Computed values

zinc metasilicate (ZnSiO3) in R3c, rhombohedral | MS2 (remark: doubtful: it includes the strain energy of another functional's geometry) | formation energy -2.0 eV per atom [expt.: ZnSiO3 (phase not stated): formation enthalpy = -1260 kJ/mol (298 K)]